- a-SiO2 with a surface OH coverage of 4.1 per nm², HfCl4 adsorbed on a full inhibitor layer of butyltrihydroxysilane (bound by Si(nBu)(OH)3 + H* → SiC4H11O2* + H2O; 2.8 per nm²), simulation cell cross-section 1.45 nm²: transition-state theory on rev-vdW-DF2//r2SCAN+rVV10 (remark: not checked against measurements; one patch of a glass that a learned potential made; the slab has a lower form; with estimated vibrations) molecular desorption activation energy from the local Arrhenius slope at 250 °C 1.35 eV, log10 k_des (k_des in s⁻¹) for desorption of the intact molecule at 150 °C 1.3, log10 k_des (k_des in s⁻¹) for desorption of the intact molecule at 250 °C 4.4, log10 k_des (k_des in s⁻¹) for desorption of the intact molecule at 350 °C 6.5